DFT results

Sc17WMo3O36 [P1, triclinic] was studied in r2SCAN (remark: the magnetic order is undecided), where its total magnetic moment per atom equals 0.05 μB per atom.
Ca4Mg3Al5 [P63/mmc, hexagonal] was studied in r2SCAN+rVV10, where its total magnetic moment per atom equals 0.00 μB per atom.